* RhCo4 (I4/mmm), (110) surface plane, thickness t = 7.2 Å: HSE06 (remark: doubtful: it includes the strain energy of another functional's geometry) γ_surf 1.8 J/m2
* Ca2Cr3O8 (C2/m), (110) surface plane, thickness t = 10.2 Å: HSE06 (remark: doubtful: it includes the strain energy of another functional's geometry) γ_surf 0.8 J/m2
* Zr5TiN6 (P-3m1), point defect Sn(Ti), 1 out of 4: HSE06 energy of substitution 6.7 eV
* Hf5Te4 (I4/m), point defect Pt(Hf) (12-fold site), with 10% platinum: PBEsol electronic density of states near the Fermi level (within about 0.4 eV) 0.550 states/eV per atom
* Cd2HgZnS4 (I-4), neutral Hg vacancy, 32-atom cell, from the pure elements: PBEsol (remark: doubtful) E_f 3.0 eV
* LaRhPdP2, (100)-oriented film, thickness ≈ 8 Å, indices referred to the ordered cell: PBEsol+SOC vacuum work function 4.1 eV
* Ag2In (Pnma), (010) surface, 4.2 Å film: LDA (remark: doubtful: it includes the strain energy of another functional's geometry) γ_surf 1.0 J/m2
* VNiGa (I4mm): r2SCAN+rVV10 atomic volume 12 A^3/atom